a free-standing (101) film of 6 cation layers cut from anatase (I41/amd) TiO2, 2×1 cell, bare, doped with 1 Ge for Ti per 39 Å² cell, dopants in the outermost cation layer; r2SCAN+rVV10 (remark: not checked against measurements); mean effective coordination number of Ge: 4.9; mean bond length of Ge: 1.845 Å; mean Bader charge of Ge: 2.48 e; mean change in the bond vectors far from the dopants: 0.00 Å